First-principles data

Crystal & Symmetry & System & Method & Remark & Result & experiment \\
\hline
Hf5Sn4 & P63/mcm, no. 193 & neutral Hf vacancy (V_Hf) (7-fold site), 36-atom simulation cell & r²SCAN & - & electronic density of states near the Fermi level (within about 0.4 eV) 0.561 states/eV per atom & - \\
Zr2S3Se & Pmn21, no. 31 & 2D sheet, layer count 1 & r²SCAN & - & calculated Eg 1.16 eV & - \\
Sc4InSnC2 & P-6m2, no. 187 & (11-20) surface plane, 8.3 Å thick layer & vdW-DF3-opt2 & - & electronic density of states near the Fermi level (within about 0.2 eV) 0.554 states/eV per atom & - \\
NiGe4 & P4/nbm, no. 125 & (101) surface plane, 5.7 Å thick layer & SevenNet-0 (machine-learned potential) & - & specific surface energy 0.40 J m-2 & - \\
MgTe & R-3m, no. 166 & 2D sheet, layer count 1 & HSE06+D3 & - & calculated Eg 3.76 eV & bulk MgTe (phase not stated): band gap = 3.49 eV \\
Zr2Ge & P-62m, no. 189 & - & SOGGA & - & electronic density of states near the Fermi level (within about 0.2 eV) 0.661 states/eV per atom & - \\
NbWMo2 & Immm, no. 71 & (100) surface plane, 7.9 Å thick layer & HISS & doubtful: it includes the strain energy of another functional's geometry & specific surface energy 3.97 J m-2 & - \\
AuAsS4 & P-1, no. 2 & neutral antisite Au on the S sublattice (Au_S) (site 3 of 4), 36-atom supercell, referenced to the pure elements & r²SCAN+rVV10 & - & E_form 1.33 eV & - \\
SmPt2Ge2 & P4/nmm, no. 129 & - & PBEsol+SOC & - & net magnetic moment μ 1.14 μB/atom & - \\
TaNbN2 & Imm2, no. 44 & Zr on the Nb site (Zr_Nb), 20% Zr-doped & r²SCAN & - & lattice parameter along the a axis 2.908 Å; unit-cell parameter b 2.910 Å; c-axis length 10.37 Å; avg. dopant–NN distance (6 neighbors) 2.281 Å; relative change in volume per atom 1.128 % & - \\
MgZn2F6 & P-31m, no. 162 & (10-10) surface plane, 8.8 Å thick layer & HSE & - & electron affinity (EA) 2.66 eV & - \\
Na2Pd3O4 & Immm, no. 71 & neutral Na vacancy (V_Na), 36-atom supercell, referenced to the pure elements & OFR2 & doubtful: it includes the strain energy of another functional's geometry & E_form 2.18 eV & - \\
TiS3 & P21/m, no. 11 & Cu on the Ti site (Cu_Ti), on 1 of 8 sublattice sites & rVV10 & - & substitution energy E_sub 5.00 eV & - \\
delta-Pd2Al3 & P-3m1, no. 164 & Cd on the Pd site (Cd_Pd), on 1 of 18 sublattice sites & GGA-PBEsol & - & electronic density of states near the Fermi level (within about 0.4 eV) 0.232 states/eV per atom & - \\
TaRh2 & I41/amd, no. 141 & - & r²SCAN+SOC & - & calculated Eg 0.00 eV & - \\
Au3In4Sb2 & P3m1 & neutral In interstitial, 36-atom cell & r²SCAN & - & electronic density of states near the Fermi level (within about 0.4 eV) 0.315 states/eV per atom & - \\
HfZr3Sb2As2 & P3m1, no. 156 & neutral Zr vacancy (V_Zr) (site 2 of 3), 32-atom simulation cell & rev-vdW-DF2 & - & electronic density of states near the Fermi level (within about 0.4 eV) 0.459 states/eV per atom & - \\
Sn2Te5 & C2/m & - & r²SCAN & - & cell volume per atom 36.8 Å³/atom & - \\
Ca2AlGeAs & P-1 & - & HSE & - & calculated maximum gap around the Fermi energy 0.348 eV; calculated electronic gap between occupied and empty levels 0.348 eV & - \\
Y4P2TeSe & C2/m & - & MS-PBEl & doubtful: it includes the strain energy of another functional's geometry & ΔEf -1.75 eV/atom & - \\
ZrPt7Ge2 & I4/mmm & (100) surface, 6.0 Å film & HSE & - & electronic density of states near the Fermi level (within about 0.2 eV) 0.325 states/eV per atom & - \\
Ca2MnI6 & - & S on the I site (S_I) in a sheet, on 1 of 24 sublattice sites & HSEsol & - & E_vac − E_VBM 7.05 eV & - \\
ZrO2 & C2/m, no. 12 & - & HSE & - & average bond length from Zr to its 5 closest atoms 2.071 Å & - \\
Br4ICl3 & Imm2 & - & PBEsol+D3(BJ) & doubtful: it includes the strain energy of another functional's geometry & formation energy referenced to the Cmcm phases of BrCl and BrI -10.06 meV atom⁻¹ & - \\
ScV2B6 & P6/mmm & (10-10) surface, 18.1 Å film & HSEsol & - & calculated Eg 0.00 eV & - \\
VTaGe & P-62m, no. 189 & - & optPBE-vdW & - & calculated Eg 0.00 eV & - \\
TiAl2 & Pmmn, no. 59 & (100) surface plane, 6.2 Å thick layer & TM & - & E_vac − EF 3.73 eV & - \\
Au3Ag2In & P-6m2 & neutral In vacancy, 24-atom cell, from the pure elements & PBEsol+D3(BJ) & doubtful: it includes the strain energy of another functional's geometry & E_form 0.89 eV & - \\
Mg4IrPdGe2 & P-6m2 & - & TM & - & electronic density of states near the Fermi level (within about 0.4 eV) 0.194 states/eV per atom & - \\
Zn3V2O8 & Cmce & Sn substituting for V, 1 in 4 & optB88-vdW & doubtful: the moment doesn't fit the electron count, so bands are partly filled on this k-mesh & cell spin magnetic moment 0.829 Bohr magnetons; max. atomic spin moment ms 0.152 Bohr magnetons & - \\
SrTe & P63/mmc, no. 194 & (11-20) surface plane, 11.5 Å thick layer & HSE & - & E_vac − E_VBM 5.03 eV & - \\
Ag2Mn2TiSe6 & P-31m & - & GGA-PBEsol & - & cell volume per atom 20.1 Å³/atom & - \\